Simulation summary

Si₄Ge₃C in P4̄3m, cubic, Al substitutional on Si (Al(Si)), 12.5% Al by rSCAN → density of states N(E) averaged over approximately E_F ± 0.4 eV 0.185 states/eV per atom